Simulation summary

vdW-DF-C09 predicts that CdPb2Se3 [P-3m1] has a Voigt–Reuss–Hill shear modulus of 25.25 GPa, a Hill-averaged Young's modulus of 66.19 GPa, a c11 of 90.05 GPa, a c12 of 41.63 GPa and a c13 of 45.80 GPa.